r²SCAN+rVV10 gives Pca2₁ ZrO2 with Sc on 6.25% and Nb on 6.25% of the cation sites (σ = 0, single SQS configuration, Zr28Sc2Nb2O64) an effective number of nearest neighbors of O of 3.4 and a mean bond length around O of 2.135 angstrom. r²SCAN+rVV10 gives polar orthorhombic (Pca21) Hf0.5Zr0.5O2 with Ge on 6.25% of the cation sites ((001) film at -2% biaxial strain, one quasi-random Hf15Zr15Ge2O64 cell) an effective number of nearest neighbors of O of 3.3 and a mean bond length around O of 2.100 angstrom.